Ta1 W1 in P2/m, #10, (010)-oriented surface, film 15.9 angstroms in thickness by DFT (PBEsol) -> work function 4.81 eV
Ge1 Si3 Sn2 in P3m1, #156, neutral V_Sn defect (site 2 of 2), supercell size: 24 atoms, reference: pure elements by DFT (r2SCAN) -> formation energy 0.09 eV
zinc-blende AlP in F-43m by DFT (LDA) -> volume 20.2 Å³/atom
Br2 Cl4 Li3 Na3 in C2/m, #12 by DFT (PBEsol) -> density 2.643 g/cm³, mean distance to the nearest neighbour 2.614 Å, lattice constant a 6.684 Å, lattice constant b 11.67 Å, lattice constant c 6.652 Å, β of the conventional cell 108.6 °
In1 S1 in C2/m, #12, sheet, 3-layer stack by PBEsol+D3 -> cleavage energy 0.74 J/m2
CdO in F-43m by DFT (LDA) -> calculated gap between filled and empty levels 0.000 eV
Al6 As1 P5 in Pmm2, #25, neutral V_P defect (site 2 of 3), 24-atom simulation cell by DFT (LDA) -> net spin moment of the cell 0.943 μB, largest spin moment on one atom 0.056 μB
Cs2 Na2 S1 Te1 in P4mm, #99 by HSE06@PBE -> calculated widest gap near the Fermi level 2.815 eV, calculated gap between filled and empty levels 2.815 eV
Hf1 N3 Ti2 in I4/mmm, #139, (110)-oriented surface, film 4.4 angstroms in thickness by DFT (PBE) -> work function 2.50 eV
Ga4 In2 P1 Sb5 in Pm, #6, Te_Sb defect (site 2 of 5), site fraction 1/10 by DFT (PBE) -> lattice constant a 7.654 Å, lattice constant b 4.452 Å, lattice constant c 10.86 Å, mean distance from the doped site to its 4 nearest neighbours 2.837 Å, change in volume per atom 1.243 %
Ge1 Sb2 Te4 in R3m, #160 by PET-OMat-S (machine-learned potential) (remark: doubtful: it includes the strain energy of another functional's geometry) -> formation energy -0.10 eV/atom [experiment: Ge1 Sb2 Te4 (layered tetradymite-like, R-3m): formation enthalpy = -79.14 kJ/mol, or -0.1172 eV/atom (298 K, silver-saturated, extrapolated from 455-505 K, EMF of galvanic cells)]
As1 In3 P2 in P3m1, #156, (11-20)-oriented surface, film 6.4 angstroms in thickness by B3LYP -> calculated smallest direct gap 1.969 eV
In1 N4 Sc1 Y2 in I4/mmm, #139, neutral V_Y defect, 32-atom simulation cell by HSE03 -> calculated gap between filled and empty levels 0.000 eV, largest spin moment on one atom 0.354 μB
Al1 As1 Bi1 In1 in R3m, #160, (11-20)-oriented surface, film 15.6 angstroms in thickness by DFT (PBE) -> surface energy 0.40 J/m2
TiMo3C4 in P-6m2 by DFT (PBEsol) -> density 7.731 g/cm³, mean distance to the nearest neighbour 2.168 Å, lattice constant a 2.911 Å, lattice constant c 11.23 Å, mean distance from C to its 6 nearest neighbours 2.190 Å
AlCu in P-1 by DFT (PBEsol) -> density of states within about 0.4 eV of the Fermi level 0.217 states/eV per atom
S2 Se3 Te1 Zn6 in P3m1, #156, P_Se defect (site 1 of 3), site fraction 1/9 by DFT (r2SCAN) -> lattice constant a 3.967 Å, lattice constant c 19.71 Å, mean distance from the doped site to its 4 nearest neighbours 2.296 Å, change in volume per atom -0.889 %
Cu2 In1 Sb1 in P-6m2, #187 by r²SCAN+rVV10 -> density of states within about 0.2 eV of the Fermi level 0.275 states/eV per atom, mean Fermi velocity 10.35 10⁵ m/s
Mo1 S2 Se2 Ta1 in P3m1, #156, neutral V_S defect (next to 3 Ta), 24-atom simulation cell by vdW-DF-cx (remark: doubtful) -> density of states within about 0.4 eV of the Fermi level 0.332 states/eV per atom
Al1 O6 Sc1 Y2 in R-3, #148 by DFT (PBE) -> hole mass (harmonic mean over directions) 0.993 m_e, shear modulus (Hill average) 77.22 GPa, Young's modulus (Hill average) 196.2 GPa, elastic constant C11 315.5 GPa, elastic constant C12 126.7 GPa, elastic constant C13 51.78 GPa
antiperovskite Ca3PbO in Pm-3m, #221 by MACE-MPA-0 (machine-learned potential) -> bulk modulus 53 GPa
Bi3 Ge4 Sb1 Se10 in Pm, #6 by DFT (PBEsol) -> mean distance from Sb to its 6 nearest neighbours 2.866 Å, mean distance from Bi to its 6 nearest neighbours 2.918 Å
Ag in Fm-3m, (110) surface, 17.6 Å film by SCC-DFTB (tight binding) -> density of states within about 0.2 eV of the Fermi level 0.344 states/eV per atom
C1 Zr1 in P63/mmc, #194, B_C defect, site fraction 1/16 by SevenNet-l3i5 (machine-learned potential) -> substitution energy 1.53 eV
Lu1 O6 Y3 in Cm, #8 by DFT (r2SCAN) -> hole mass (harmonic mean over directions) 0.969 m_e, highest zone-centre vibration of the computed cell 609.2 cm⁻¹, energy of mixing from Y2O3 and Lu2O3 in the P-3m1 structure 1.869 meV/atom
I2 Nb1 S2, Te_I defect in a sheet, 25% Te-doped by MS2 -> electron affinity 5.36 eV
CdCl2-type NiCl2, Se_Cl defect, 7.14% Se doping, -2% biaxial strain in the (0001) plane by r²SCAN+rVV10 -> calculated gap between filled and empty levels 0.000 eV
rock-salt ZnO in Fm-3m, (001) surface, 6.4 Å film by DFT (PBEsol) -> surface energy 0.76 J/m2
Zn2Ge2AsP3 in C2 by DFT (r2SCAN) -> hole mass (harmonic mean over directions) 0.210 m_e, energy of mixing from ZnGeAs2 and ZnGeP2 in the I-42d structure 3.896 meV/atom
B2 NiAl in Pm-3m, #221, (110)-oriented surface, film 6.1 angstroms in thickness by EAM (force field) -> surface energy 1.91 J/m2
ordered TaAs0.75P0.25 in C2, #5, Si_As defect (site 2 of 2), site fraction 1/12 by DFT (r2SCAN) -> lattice constant a 4.827 Å, lattice constant b 11.62 Å, lattice constant c 4.822 Å, mean distance from the doped site to its 6 nearest neighbours 2.587 Å, change in volume per atom -0.154 %
TiNiGe in Pnma, (010) surface, 7.5 Å film by DFT (PBE) -> surface energy 2.16 J/m2